crystal & space group & case & functional & strain normal to the (001) plane [%] \\
\hline
tetragonal Si$_{2}$CGe & P-4m2 & +1% biaxial strain in the (001) plane & DFT (PBE) & -0.847 \\